DFT-HSE06 predicts that a neutral Te vacancy (next to 6 Sb) in AgSbTe2 in P-3m1 (36-atom cell) (remark: doubtful: the cells may differ in a second way, such as a distortion that only some of them made, so their differences needn't come from the stated change) has an electronic DOS in a window of about ±0.4 eV centered on the Fermi energy of 0.303 states/eV per atom.